Computed values

formula  space group  theory  remark  N(E) within ~0.4 eV of EF [states/eV per atom]
Mg3Cd  P63/mmc  DFT-LDA  doubtful: the k-mesh, or the interpolation on it, may be too coarse  0.327